Simulation summary

TM run on Pd-Au-Cu compound Pd5Au2Cu (I4/mmm), substitutional platinum on the palladium site (Pt_Pd) (next to 4 Au and 8 Pd), 1 in 20 (remark: doubtful: it includes the strain energy of another functional's geometry) finished: energy of substitution = 0.04 eV
PET-MAD-S 1.6 (machine-learned potential) run on Ta (P63/mmc), substitutional zirconium impurity (Zr_Ta) (16-fold site), 1 in 36 finished: energy of substitution = -0.36 eV